hydroxylated (-111) surface of monoclinic HfO2 with 2.3 terminal and 2.3 bridging OH groups per nm², C atom (bonded to 3 H and F) of intact adsorbed CH3F, adsorbate coverage of 0.76 per nm² by PBEsol ΔSCF on r2SCAN+rVV10 geometries (remark: not checked against measurements; less sure, as electrons probably drifted into a level that the hole pulls down) => core-level C 1s binding-energy shift (relative to C bonded to 3 H and F in gaseous CH3F) -1.21 eV
alpha-quartz SiO2 in P3221, trigonal, sodium interstitial defect paired with a carbon-for-oxygen substitution, lowest formation energy configuration for each q by DD-r2SCAN (remark: not checked against measurements) => relaxation volume (charge -1, Fermi level at the valence band top) 26.0 Å³, relaxation volume (charge -1, Fermi level at the conduction band bottom) 5.3 Å³, slope of the formation energy with tensile biaxial strain in the (001) plane (charge -1, Fermi level at the valence band top) -107 meV/%, slope of the formation energy with tensile strain under uniaxial stress along [100] (charge -1, Fermi level at the valence band top, minimum over orientations) -61 meV/%, slope of the formation energy with tensile strain under uniaxial stress along [100] (charge -1, Fermi level at the valence band top, maximum over orientations) -24 meV/%